We ran DFT-PBEsol on Ge substituting for Ta in wolframite InTaO4 [P2/c] (1 in 4) and found that its total spin moment m_s of the cell is 1 μ_B and its largest local magnetic moment (spin contribution) is 0.257 μ_B.

When a neutral missing sulfur atom (VS) (next to 3 Ta) in WTaS4 [P-6m2, #187] (24-atom host supercell) is calculated with r2SCAN+D3(BJ), the density of states within about 0.4 eV of the Fermi energy is 0.201 states/eV per atom.

We ran DFT-r2SCAN on ScHfZr2 [Pnma] and found that its lattice constant a is 5.631 Å, its unit cell dimension b is 5.079 Å, its unit-cell edge length c is 13.03 Å, its crystal density is 7.234 g/cm³, its average nearest-neighbour interatomic distance is 3.147 Å and its minimum interatomic distance is 3.127 Å.

When P substituting for S (site 1 of 3) in LiBa2AlS4 [P21/m] (1 in 16) is calculated with r2SCAN+D3(BJ)-ATM, the total spin moment m_s of the cell is 1 μ_B and the largest local magnetic moment (spin contribution) is 0.437 μ_B.

When the (11-20) surface of Al5Ag2Ni [R3m, #160] (d_slab = 5.7 Å) is calculated with HSE12 (remark: doubtful: the cells may differ in a second way, such as a distortion that only some of them made, so their differences needn't come from the stated change), the density of states within about 0.2 eV of the Fermi energy is 0.253 states/eV per atom.

When MgBeGe2N4 [Ama2, #40] is calculated with DFT-HSE06 (remark: doubtful: two programs disagree under PBEsol), the E_f is -0.56 eV per atom.

When the (010) surface of AlPt3Fe2 [Cmmm, #65] (d_slab = 5.8 Å) is calculated with DFT-r2SCAN, the density of states within about 0.2 eV of the Fermi energy is 0.574 states/eV per atom, the spin polarization P close to the Fermi level is -61.96 % and the largest local magnetic moment (spin contribution) is 3.339 μ_B.

When the (100) surface of Sc2BaAs2 [I4/mmm, #139] (d_slab = 6.6 Å) is calculated with DFT-r2SCAN, the work function φ is 3.36 eV.

When a gallium atom occupying a tin lattice site (GaSn) in Cr3Si-type SnMo3 (on 1 of 8 sublattice sites) is calculated with OFR2, the density of states within about 0.4 eV of the Fermi energy is 0.569 states/eV per atom.

When neutral interstitial gallium (Ga_i) in Ga5N4P [R3m, #160] (30 atoms per supercell, pure elements as reference) is calculated with r2SCAN+D4+SOC, the E_f is 4.56 eV.

When a neutral Cl vacancy in CuH3NCl [I213] (48-atom cell) is calculated with PBEsol+D3(BJ), the total spin moment m_s of the cell is 0.999 μ_B and the largest local magnetic moment (spin contribution) is 0.204 μ_B.

When the (100) surface of AlAu2Ca [Pnma, #62] (d_slab = 11.2 Å) is calculated with DFT (LDA), the density of states within about 0.2 eV of the Fermi energy is 0.480 states/eV per atom.

We ran HSE12 on L12 Ru3Nb and found that its density of states within about 0.4 eV of the Fermi energy is 0.801 states/eV per atom.

We ran DFT-r2SCAN on a phosphorus atom occupying a tellurium lattice site (PTe) (next to 1 Cu and 2 Pd) in CuPdTe4 [P2/m, #10] (on 1 of 32 sublattice sites) and found that its substitutional energy is 0.59 eV.

We ran MACE-MPA-0 (machine-learned potential) on Sn3CaGeO9 [C2, #5] and found that its cell volume per atom is 14.8 A^3/atom.

We ran PET-OMat-S (machine-learned potential) on Sr2PdAl [R3m] and found that its lowest Γ-point phonon frequency excluding acoustic modes (imaginary reported as negative) is 73.70 cm⁻¹.